First-principles data

According to DFT-r2SCAN, a Ni-on-Pt substitution (Ni_Pt) in trigonal Al3AuPt2Zr3 in #157 (1-in-6 replacement) has a unit cell dimension a of 6.814 angstrom, a lattice parameter c of 3.994 angstrom, an average bond length at the dopant site (9 nearest neighbors) of 2.713 angstrom and a per-atom volume change ΔV/V_0 of -1.097 %.

At the DFT-r2SCAN level, a S-on-Te substitution (S_Te) (next to 3 Pb and 3 Sn) in triclinic Sn2Pb3MgTe6 in #2 (1-in-18 replacement) shows a unit cell dimension a of 4.497 angstrom, a lattice parameter b of 9.050 angstrom, a lattice parameter c of 10.06 angstrom, an average bond length at the dopant site (6 nearest neighbors) of 3.093 angstrom and a per-atom volume change ΔV/V_0 of -0.872 %.